IrPdGe (space group P4/nmm), Ni_Ir defect, 1 in every 8 substituted
functional: PBEsol
D(E) averaged from about 0.4 eV below to about 0.4 eV above EF: 0.661 states/eV per atom

GeSi3C (space group R-3m), (11-20) surface, 3.6 Å film
functional: LDA
remark: doubtful
D(E) averaged from about 0.2 eV below to about 0.2 eV above EF: 0.505 states/eV per atom